DFT results

When C segregant at the Σ11 (113)[1-10] STGB in fcc Ir (most energetically favourable interstice, solute density of one atom per 0.86 nm²) is calculated with r²SCAN (remark: this method missed its lab check), the impurity segregation energy, bulk Ir interstitial site as zero (negative = exothermic segregation) is -0.56 eV.